Calculated properties

Task: estimate the transition-state theory on r2SCAN+rVV10 result for the reaction Si-O + H2S → Si-SH + H-O of one molecule with one Si-O bond in amorphous silicon oxycarbide with 9% C and no H (modelled as Si42C10O64) (at one 1.67 Å bond picked as typical, with the attacked Si bonded to 3 O and 1 C, and the leaving O to 2 Si at an angle of 131° to the bond) (remark: not checked against measurements; the glass is a bond-switching model; other bonds change too; the highest of 2 saddles; rough, as the saddle's unstable mode wasn't resolved; no tunnelling or back reaction).
Answer: log10 of the prefactor in s⁻¹ (including the zero-point term, 25 °C) 9.1, log10 of the rate constant in s⁻¹ (once the molecule is beside the bond, 400 °C) -12.0, log10 of the rate per bond in s⁻¹ (in equilibrium with the gas at 1 bar, 400 °C) -15.1, log10 of the prefactor in s⁻¹ (including the zero-point term, 400 °C) 9.7, log10 of the rate constant in s⁻¹ (once the molecule is beside the bond, 900 °C) -2.6 and log10 of the rate per bond in s⁻¹ (in equilibrium with the gas at 1 bar, 900 °C) -6.8

Q: What does transition-state theory on r2SCAN+rVV10 give for the reaction Si-O + H2 → Si-H + H-O of one molecule with one Si-O bond in B-doped silica glass with B/Si = 4/15 (simulated as Si30B8O72) (at one 1.63 Å bond picked for a low transition state and for a low product, with the attacked Si bonded to 4 O, and the leaving O to 1 B and 1 Si at an angle of 137° to the bond) (remark: not checked against measurements; the glass is a bond-switching model; no tunnelling or back reaction)?
A: The log10 of the prefactor in s⁻¹ (including the zero-point term, 900 °C) is 11.8.

Task: estimate the transition-state theory on r2SCAN+rVV10 result for the reaction Si-H + HBr → Si-Br + H2 of one molecule with one Si-H bond in Si-rich hydrogenated amorphous silicon nitride (a-SiN:H, 13 at.% H, Si52N56H16 supercell) (one typical 1.49 Å Si–H bond, bonded neighbours: 2 H and 2 N for the target Si, 1 Si for the outgoing H) (remark: not checked against measurements; the glass is a bond-switching model; no tunnelling or back reaction).
Answer: log10 of the prefactor in s⁻¹ (including the zero-point term, 900 °C) 13.3

Task: estimate the transition-state theory on r2SCAN+rVV10 result for the reaction Ge-Se + H2 → Ge-H + H-Se of one molecule with one Ge-Se bond in a-GeSe2 (for cleavage of one 2.53 Å bond selected for a low transition-state energy, where the attacked Ge has 3 Se neighbors and the departing Se has 2 Ge neighbors, with an Ge–Se–Ge angle of 89°) (remark: not checked against measurements; a learned potential made the glass; no tunnelling or back reaction).
Answer: log10 of the prefactor in s⁻¹ (including the zero-point term, 25 °C) 12.4, log10 of the prefactor in s⁻¹ (including the zero-point term, 400 °C) 12.2 and log10 of the prefactor in s⁻¹ (including the zero-point term, 900 °C) 12.1

Q: What does transition-state theory on r2SCAN+rVV10 give for the reaction Se-Se + H2 → Se-H + H-Se of one molecule with one Se-Se bond in amorphous As2Se3 (at one 2.37 Å bond picked as typical, with the attacked Se bonded to 1 Se and 1 As, and the leaving Se to 1 Se and 1 As at an angle of 101° to the bond) (remark: not checked against measurements; a learned potential made the glass; other bonds change too; no tunnelling or back reaction)?
A: The log10 of the prefactor in s⁻¹ (including the zero-point term, 25 °C) is 12.1, the log10 of the rate constant in s⁻¹ (once the molecule is beside the bond, 400 °C) is -1.6, the log10 of the rate per bond in s⁻¹ (in equilibrium with the gas at 1 bar, 400 °C) is -7.5, the log10 of the prefactor in s⁻¹ (including the zero-point term, 400 °C) is 11.7, the log10 of the rate constant in s⁻¹ (once the molecule is beside the bond, 900 °C) is 3.9 and the log10 of the rate per bond in s⁻¹ (in equilibrium with the gas at 1 bar, 900 °C) is -1.4.

Q: What does transition-state theory on r2SCAN+rVV10 give for the reaction Si-O + H2S → Si-SH + H-O of one molecule with one Si-O bond in hybrid organosilica glass (SiCOH) with CH2 substituted for one in four bridging oxygens (simulation cell Si32C16O48H32) (one representative site, d(Si–O) = 1.62 Å, ∠Si–O–Si = 136°, attacked Si bound to 4 O, leaving O to 2 Si) (remark: not checked against measurements; the glass is a bond-switching model; leaves out any barrier to the bond's final parting; no tunnelling or back reaction)?
A: The log10 of the prefactor in s⁻¹ (including the zero-point term, 900 °C) is 12.4.

Task: estimate the transition-state theory on r2SCAN+rVV10 result for the reaction Si-Si + CH3OH → Si-OCH3 + H-Si of one molecule with one Si-Si bond in hydrogenated amorphous silicon-carbon alloy (a-SiC:H) with 42 at.% H (model composition Si40C44H60) (one typical site, d(Si–Si) = 2.47 Å, attacked Si bound to 3 C + 1 Si, leaving Si to 3 C + 1 Si, ∠(attacked–leaving–neighbor) = 101°, 110°, 119°) (remark: not checked against measurements; the glass is a bond-switching model; no tunnelling or back reaction).
Answer: log10 of the prefactor in s⁻¹ (including the zero-point term, 900 °C) 13.1

Task: estimate the transition-state theory on r2SCAN+rVV10 result for the reaction Si-C + CH3OH → Si-OCH3 + H-C of one molecule with one Si-C bond in a-SiBCN (8 at.% H, Si28B24N54C8H10 supercell) (one bond chosen for a low TS, 1.93 Å long, coordination 3 N + 1 C at the attacked Si and 2 B + 2 Si at the leaving C, angles to the bond at that C 95°, 112°, 129°) (remark: not checked against measurements; the glass is a bond-switching model; no tunnelling or back reaction).
Answer: log10 of the prefactor in s⁻¹ (including the zero-point term, 25 °C) 13.6, log10 of the prefactor in s⁻¹ (including the zero-point term, 400 °C) 13.5 and log10 of the prefactor in s⁻¹ (including the zero-point term, 900 °C) 13.5

Task: estimate the transition-state theory on r2SCAN+rVV10 result for the reaction Si-O + HCl → Si-Cl + H-O of one molecule with one Si-O bond in borophosphosilicate glass with a 3:2:14 molar ratio of boron to phosphorus to silicon (model composition Si28B6P4O75) (for cleavage of one 1.62 Å bond selected for a low transition-state energy, where the attacked Si has 4 O neighbors and the departing O has 2 Si neighbors, with an Si–O–Si angle of 137°) (remark: not checked against measurements; the glass is a bond-switching model; rough, as the saddle's unstable mode wasn't resolved; a higher saddle may lie on the way; no tunnelling or back reaction).
Answer: log10 of the prefactor in s⁻¹ (including the zero-point term, 900 °C) 11.8

Q: What does transition-state theory on r2SCAN+rVV10 give for the reaction Si-H + H2 → Si-H + H2 of one molecule with one Si-H bond in a-SiCN:H (21 at.% H, Si46N32C26H28) (one representative site: d(Si–H) = 1.49 Å, attacked Si neighbors 1 H + 1 N + 2 C, leaving H neighbors 1 Si) (remark: not checked against measurements; the glass is a bond-switching model; other bonds change too; no tunnelling or back reaction)?
A: The log10 of the prefactor in s⁻¹ (including the zero-point term, 25 °C) is 12.4, the log10 of the prefactor in s⁻¹ (including the zero-point term, 400 °C) is 12.0 and the log10 of the prefactor in s⁻¹ (including the zero-point term, 900 °C) is 11.8.

Task: estimate the transition-state theory on r2SCAN+rVV10 result for the reaction Si-O + H2S → Si-SH + H-O of one molecule with one Si-O bond in low-k organosilicate glass (SiCOH) with a 1:3 CH3:Si ratio (Si30C10O55H30 supercell) (for cleavage of one 1.63 Å bond selected for a low transition-state energy, where the attacked Si has 4 O neighbors and the departing O has 2 Si neighbors, with an Si–O–Si angle of 126°) (remark: not checked against measurements; the glass is a bond-switching model; no tunnelling or back reaction).
Answer: log10 of the prefactor in s⁻¹ (including the zero-point term, 900 °C) 11.0

Q: What does transition-state theory on r2SCAN+rVV10 give for the reaction Te-O + HF → Te-F + H-O of one molecule with one Te-O bond in amorphous TeO2 (at one 1.89 Å bond picked for a low transition state, with the attacked Te bonded to 4 O, and the leaving O to 2 Te at an angle of 107° to the bond) (remark: not checked against measurements; a learned potential made the glass; the highest of 3 saddles; rough, as the saddle's unstable mode wasn't resolved; no tunnelling or back reaction)?
A: The log10 of the prefactor in s⁻¹ (including the zero-point term, 900 °C) is 12.8.

Task: estimate the transition-state theory on r2SCAN+rVV10 result for the reaction Si-O + H2 → Si-H + H-O of one molecule with one Si-O bond in amorphous SiO2 of ordinary density, built by bond switching (at one 1.62 Å bond picked as typical, with the attacked Si bonded to 4 O, and the leaving O to 2 Si at an angle of 127° to the bond) (remark: not checked against measurements; the glass is a bond-switching model; no tunnelling or back reaction).
Answer: log10 of the prefactor in s⁻¹ (including the zero-point term, 900 °C) 10.4